Computed values

SnGe4Se6 (C2/m) / DFT (PBEsol) / mean density of states in a window of roughly ±0.4 eV centred on E_F: 0.351 states/eV per atom / G_VRH: 25.81 GPa / Young's modulus (Voigt–Reuss–Hill average): 64.87 GPa / maximum zone-centre vibrational frequency of the computational cell: 198.7 1/cm / formation energy referenced to the C2/m phases of Sn5Se6 and Ge5Se6: -3.304 meV atom⁻¹ / VRH Poisson's ratio: 0.257
Ir3SnPb2 (R32) / AM05 / mean density of states in a window of roughly ±0.4 eV centred on E_F: 0.537 states/eV per atom / formation energy referenced to the P63/mmc phases of IrSn and IrPb: 2.792 meV atom⁻¹
Ca8SnGeP2 (I4/mmm), at 2 GPa / r2SCAN+SOC / mean density of states in a window of roughly ±0.4 eV centred on E_F: 0.351 states/eV per atom
tetragonal Zr4Ta4AgAu3 (I4mm) / DFT (r2SCAN) / mean density of states in a window of roughly ±0.4 eV centred on E_F: 0.786 states/eV per atom